Calculated properties

HfSb (space group #63), structure optimized with r2SCAN, axes chosen so that c > b > a / LAK / Sharvin conductance per unit area through the (111) plane 0.285 ×10¹⁵ S/m²
Rh (space group #225), Mg substituting for Rh at the (111) coherent twin boundary / r²SCAN (remark: this method missed its lab check) / Δγ per 1% of sites (dilute random solution estimate) -6.4 mJ/m²
the reaction Ru(chd)(CO)* → Ru(chd)* + CO* on Al-terminated RuAl(100), chd: 1,3-cyclohexadiene / RPBE//rev-vdW-DF2 (remark: the saddle has no imaginary mode on a rigid slab) / activation energy from the adsorbed reactant 1.73 eV
gas-phase dissociative electron attachment e⁻ + Ni(MeCp)F → Ni(MeCp)⁻ + F / ωB97M-V//ωB97X-D3(BJ) (remark: not checked against measurements; a ground state's spin is unsure) / Eth (thermochemical, 0 K) 4.57 eV
ZrN/Al0.75Sc0.25N/ZrN stack in short circuit ((0001)-oriented wurtzite film, Zr-terminated (111) electrodes), 8-cation-layer film, minority cations ordered in zigzag chains, NaCl-type ZrN electrodes strained to the film's lattice, monodomain, sharp interfaces / PBEsol on r²SCAN+rVV10 geometries (remark: the same calculation in r2SCAN+rVV10 missed its lab check; a band edge is near the Fermi level in r2SCAN+rVV10, so carriers may spill into the film; includes any change in the interface's bonding) / ΔφBn on switching P from pointing toward the electrode to pointing away from it -1.04 eV
gas-phase dissociation BMe2(OSiMe3) → BMe2 + OSiMe3 / PBE0-D3(BJ)//ωB97X-D3(BJ) (remark: not checked against measurements) / bond cleavage energy at 0 K 6.20 eV
rutile-type TiO2–SnO2 superlattice with (101) interfaces, stress-free stack of alternating 2- and 1-cation-plane slabs, P21/c, ideal rutile coordinate system, evaluated for one domain at 0 K and constant strain / GGA-PBEsol (remark: the same calculation in r2SCAN+rVV10 missed its lab check; the rutile cell can't hold a distortion that may lower it; undoped rutile TiO2 comes out much too soft) / out-of-plane dielectric constant between fields of ±1 MV/cm 31.8 / polarization change ΔP⊥ under 1 MV/cm applied normal to the layers 2.73 μC/cm² / energy storage density at 1 MV/cm perpendicular to the layers 1.36 J/cm³
TiN (space group Fm-3m), H trapped at a vacancy of Ti / r²SCAN (remark: not checked against measurements) / log₁₀ cv for 50% H trapping at 100 °C (cv in vacancies per host atom) -25.1 / log₁₀ cv for 50% H trapping at 400 °C (cv in vacancies per host atom) -14.3 / log₁₀ cv for 50% H trapping at 800 °C (cv in vacancies per host atom) -9.3
slab model of the tetragonal Hf0.5Zr0.5O2 (110) surface (P42/nmc, free-standing, 8 cation layers), orientation referred to a 3.6 Å × 3.6 Å × 5.2 Å cell, cation planes alternately Hf and Zr, 2 surface O per 26 Å² on each face replaced with 2 F apiece / r²SCAN+rVV10 (remark: not checked against measurements; it may have no barrier to the lower form; only metastable) / layer-averaged cation Bader charge (cation layer 7, numbered from the side with the higher vacuum level) 2.68 e / layer-averaged cation Bader charge (cation layer 8, numbered from the side with the higher vacuum level) 2.77 e
a-TiO2 slab with 4.1 surface OH per nm², reaction O-[C3H9Si]* + HfCl4 → O-HfCl3* + [C3H9Si]Cl at a full inhibitor layer of (dimethylamino)trimethylsilane (bound by SiMe3(NMe2) + H* → SiC3H9* + C2H7N; 3.4 per nm²), less one molecule per cell,, 1.46 nm² surface unit cell / optB88-vdW//r²SCAN+rVV10 (remark: not checked against measurements; one patch of a glass that a learned potential made) / TS energy relative to separated reactants -0.03 eV / activation barrier relative to the adsorbed state 1.58 eV / reaction energy from the separated reactants to the adsorbed products -0.88 eV / reaction energy from the separated reactants to the separated products 0.29 eV
zinc-blende ZnTe, point defect Si_i / r²SCAN+rVV10 with HSE06 band edges (remark: a lower state may be missing; a further charge may be stable) / highest stable charge state 2 e / lower end of the stable charge-state range -2 e
bare Mo(110), inhibitor layer of HCOOH (bound by HCOOH → CHO2* + ½ H2), 1.54 nm² cell / r²SCAN+rVV10 (remark: this method missed its lab check on layers' densities and losses) / reaction energy per molecule for raising the grafting density from 0 to 0.7 nm⁻² -2.39 eV / reaction energy per molecule for raising the grafting density from 0.7 to 1.3 nm⁻² -2.46 eV / reaction energy per molecule for raising the grafting density from 1.3 to 2 nm⁻² -2.29 eV / reaction energy per molecule for raising the grafting density from 2 to 2.6 nm⁻² -2.45 eV / reaction energy per molecule for raising the grafting density from 2.6 to 3.9 nm⁻² -2.24 eV / reaction energy per molecule for raising the grafting density from 3.9 to 5.2 nm⁻² -2.22 eV
4-layer stack of GaS in AbbA BccB CaaC AbbA stacking, site order: bottom to top, uppercase = anion / HSE06-D3(BJ) on r²SCAN+rVV10 geometries (remark: not checked against measurements) / dipole potential step (upper vacuum relative to lower vacuum) -20.9 mV / out-of-plane dipole moment per unit area P_2D (positive upward) -0.185 pC/m
α-cristobalite SiO2(101) with 4.9 single silanols per nm², intact adsorbed GeCl2, coverage 0.61 per nm² / r²SCAN on r²SCAN+rVV10 geometries / change in vacuum level on adsorption (after minus before) 0.10 eV
aqueous oxidation of the Si-H bond of Si-H on the dimer of a nine-atom cage cut from Si(100) and capped with H (a cluster model of silicon) by H2O2, with 3 extra water molecules treated explicitly, 1 mol L⁻¹ etchant, oxidation via a multistep mechanism / ωB97M-V/SMD//B3LYP-D4 (remark: this method missed its lab check) / ΔG of the reactant complex vs. separated reactants (25 °C) 24.5 kJ mol⁻¹ / ΔG‡(TS1) relative to separated reactants (Si–O formation + 2 H transfers, 25 °C) 111.1 kJ mol⁻¹ / ΔG of the adduct intermediate with respect to the separate reactants at 25 °C 105.7 kJ mol⁻¹ / ΔG(isolated reactants → TS2) at 25 °C (H-O forms while Si-H and O-O break in TS2) 139.6 kJ mol⁻¹ / Gibbs energy ΔG of the post-reactive complex relative to the reactants at infinite separation (25 °C) -382.9 kJ mol⁻¹
single N-for-O substitution in an amorphous oxide with cation composition In:Ga:Zn = 4:2:3, site mean, EF set to the CBM, μ values = ½E(N2) and ½E(O2) / r²SCAN (remark: a learned potential made the glass; not checked against measurements, and a related check on crystals missed) / formation energy in charge state +1 5.35 eV / formation energy in charge state -1 4.18 eV